First-principles data

SrSiTeO6 (space group P312, trigonal) | r2SCAN+U ΔSCF, scaled to measurement | estimated energy of Ce³⁺'s lowest 4f-5d absorption 3.82 eV